Simulation summary

formula & system & functional & result \\
\hline
the transition state of the gas-phase protolysis SiCl3I + HI → SiCl2I2 + HCl & singlet path & ωB97X-D3(BJ) & breaking silicon–chlorine bond distance 2.32 Å; order of the breaking silicon-chlorine bond from Mayer analysis 0.70; breaking hydrogen–iodine bond distance 2.03 Å; order of the breaking hydrogen-iodine bond from Mayer analysis 0.34; Si···I separation in the nascent bond 2.74 Å; Mayer bond order of the forming Si-I bond 0.71 \\
pre-reaction complex of the gas-phase insertion SiCl(CH$_{3}$)$_{3}$ + SiHCl → CH$_{3}$Si(CH$_{3}$)$_{2}$SiHCl$_{2}$ & multiplicity: singlet & ωB97X-D3(BJ) & r_Si–Cl (bond cleaved in the reaction) 2.13 Å; MBO of the Si–Cl bond that breaks in the reaction 0.88; silicon–silicon distance for the bond formed by the reaction 3.79 Å; bond order (Mayer) of the Si-Si bond created by the reaction 0.03; Si–Cl separation for the bond created by the reaction 2.55 Å; Mayer bond order (MBO) of the Si–Cl bond created during the reaction 0.40 \\